Simulation summary

Task: estimate the HSE06@PBE result for Mg5HgSTe3Se2 (Cm).
Answer: calculated band gap E_g 2.18 eV